First-principles data

Nb1 Sc1 Si2 (Pmc21), V_{Si}⁰ (next to 3 Nb, 4 Sc and 2 Si), 32 atoms per supercell by DFT-PBE -> average outward relaxation of the first-neighbor shell around the defect -0.030 angstrom, maximum displacement of a host atom from its unrelaxed position 0.155 angstrom
ordered Sn0.125Ge0.875 (Pmm2), V_{Sn}⁰, 32 atoms per supercell by DFT-PBE -> average outward relaxation of the first-neighbor shell around the defect -0.427 angstrom, maximum displacement of a host atom from its unrelaxed position 0.579 angstrom
Cu1 P2 (P21/c), V_{Cu}⁰, 24 atoms per supercell by DFT-PBEsol -> average outward relaxation of the first-neighbor shell around the defect -0.032 angstrom, maximum displacement of a host atom from its unrelaxed position 0.172 angstrom
A15 Ti3Hg (Pm-3n), Hg_{Ti}⁰, 32 atoms per supercell by DFT-PBE -> average outward relaxation of the first-neighbor shell around the defect 0.039 angstrom, maximum displacement of a host atom from its unrelaxed position 0.157 angstrom
Pb5 Sb1 (R32), Pb_{Sb}⁰, 24 atoms per supercell by DFT-PBEsol -> average outward relaxation of the first-neighbor shell around the defect 0.029 angstrom, maximum displacement of a host atom from its unrelaxed position 0.036 angstrom
ordered AlP0.4As0.6 (R3m), As_{P}⁰ (site 1 of 2), 40 atoms per supercell by DFT-r2SCAN -> average outward relaxation of the first-neighbor shell around the defect 0.054 angstrom, maximum displacement of a host atom from its unrelaxed position 0.068 angstrom
Al4 As5 Ga2 P1 (P3m1), Ga_{As}⁰ (site 4 of 5), 36 atoms per supercell by DFT-PBEsol -> average outward relaxation of the first-neighbor shell around the defect 0.026 angstrom, maximum displacement of a host atom from its unrelaxed position 0.110 angstrom
As1 Nb1 P1 Ta1 (Imm2), V_{Ta}⁰, 36 atoms per supercell by DFT-r2SCAN -> average outward relaxation of the first-neighbor shell around the defect -0.013 angstrom, maximum displacement of a host atom from its unrelaxed position 0.091 angstrom
ordered In0.5Ga0.5P (P3m1), V_{In}⁰, 36 atoms per supercell by DFT-PBEsol -> average outward relaxation of the first-neighbor shell around the defect -0.373 angstrom, maximum displacement of a host atom from its unrelaxed position 0.454 angstrom
Al1 In1 N1 Sb1 (P3m1), In_{Sb}⁰, 36 atoms per supercell by DFT-PBEsol -> average outward relaxation of the first-neighbor shell around the defect 0.001 angstrom, maximum displacement of a host atom from its unrelaxed position 0.132 angstrom
ordered Ta0.5Nb0.5C (R-3m), V_{Ta}⁰, 28 atoms per supercell by DFT-PBE -> average outward relaxation of the first-neighbor shell around the defect 0.049 angstrom, maximum displacement of a host atom from its unrelaxed position 0.118 angstrom
Ga2 In2 S3 Se1 (P3m1), Se_{Ga}⁰ (site 2 of 2), 32 atoms per supercell by PBE+D3(BJ) -> average outward relaxation of the first-neighbor shell around the defect 0.241 angstrom, maximum displacement of a host atom from its unrelaxed position 0.809 angstrom